compound  case  functional  remark  E(+1/0) − EV in terms of the 4H-SiC valence band edge [eV]  E_CBM − ε(+1/0) in 4H-SiC [eV]  ε(+1/0) − E_VBM, a-SiO₂ [eV]  (+1/0) charge transition level below the CBM of amorphous SiO₂ [eV]  E(0/-1) − EV in terms of the 4H-SiC valence band edge [eV]  E_CBM − ε(0/-1) in 4H-SiC [eV]
C on Si's site near the interface of nitrided SiO2 on the polar faces of 4H-SiC  0.9 Å into the amorphous SiO2 from interface 2, the C face, (000-1), of 4H-SiC against nitrided SiO2, at a site bonded to 1 C + 3 O  HSE06  one site in one model; one charge is only metastable; includes a wider rearrangement of the stack; its depth differs with its charge; this method missed its lab check  -0.52  3.66  1.75  5.72  4.49  -1.36